DFT results

* Sn3Ge4 (space group No. 8), neutral Sn vacancy (site 1 of 6), Ge-rich limit, 42-atom supercell: r2SCAN (remark: doubtful: a label or description may not fit the structure that was computed) defect formation energy 1.01 eV
* Ag4InSnSb2 (space group No. 25): PBEsol density of states within about 0.4 eV of the Fermi level 0.385 states/eV per atom